| crystal | space group | method | remark | result |
|---|---|---|---|---|
| RuIrSn6 | C2/m | r2SCAN | - | density 9.52 g/cm^3; E_compound − E_competing phases 74 meV/atom; cohesive energy (E_coh) 4.24 eV/atom; density of states at the Fermi energy 0.39 per eV per atom |
| Zr2O4(CO2) | P-1 | r2SCAN+rVV10 | - | density 4.28 g/cm^3; E_compound − E_competing phases 39 meV/atom; cohesive energy (E_coh) 7.04 eV/atom |
| CoFe₂VTa₂Sb₃ | P3m1, no. 156 | r2SCAN | - | atomic volume 17.0 A^3/atom |
| YMnO₅B | P2₁2₁2₁, no. 19 | r2SCAN+U | - | density 4.65 g/cm^3; E_compound − E_competing phases 57 meV/atom |
| GaLiCs₂I₆ | Imm2, no. 44 | r2SCAN+rVV10 | - | density 4.23 g/cm^3; cohesive energy (E_coh) 2.68 eV/atom |
| InMnYO₅ | P4/nmm, no. 129 | r2SCAN+U | the magnetic order is undecided | total magnetic moment per atom 0.00 μB/atom |
| Bi₄Te₅ | C2/m, no. 12 | HSE06+D3 | - | density 8.56 g/cm^3 |
| BiCrVTi₅ | R3m, no. 160 | r2SCAN | - | density 6.71 g/cm^3; E_compound − E_competing phases 97 meV/atom; cohesive energy (E_coh) 4.24 eV/atom; density of states at the Fermi energy 0.65 per eV per atom |
| C₃Sb₄ | P6/m, no. 175 | r2SCAN+rVV10 | - | total magnetic moment per atom 0.00 μB/atom |
| SnZrO₃ | R3̄c, no. 167 | r2SCAN+rVV10 | - | total magnetic moment per atom 0.00 μB/atom |
| Al₂Rh₂FeSc | P4/mmm, no. 123 | r2SCAN | - | density 7.06 g/cm^3; E_compound − E_competing phases 115 meV/atom; cohesive energy (E_coh) 5.24 eV/atom; density of states at the Fermi energy 0.32 per eV per atom |
| SnMnCs₂Cl₆ | Fm3̄m, no. 225 | HSE06 | - | formation energy from the elements -1.68 eV/atom |